{"compound": "3C-SiC", "space_group": "F-43m", "system": "(110) surface, 6.2 Å film, hydrogen-capped", "method": "r2SCAN", "remark": "doubtful: it includes the strain energy of another functional's geometry", "γ (relative to bulk and molecular H2) [J m⁻²]": -0.047}
{"compound": "R8 silicon", "space_group": "#148", "system": "(10-11)-oriented surface, 19.8 Å slab, dangling bonds saturated with H", "method": "PBE", "γ (relative to bulk and molecular H2) [J m⁻²]": 0.112}
{"compound": "zinc-blende GeSi", "system": "(110)-oriented surface, 6.0 Å slab, dangling bonds saturated with H", "method": "r2SCAN", "remark": "doubtful: it includes the strain energy of another functional's geometry", "γ (relative to bulk and molecular H2) [J m⁻²]": 0.227}
{"compound": "α-germanium", "system": "(001)-oriented surface, 7.1 Å slab, dangling bonds saturated with H", "method": "revPBE+D3(BJ)", "remark": "doubtful: it includes the strain energy of another functional's geometry", "γ (relative to bulk and molecular H2) [J m⁻²]": 0.966}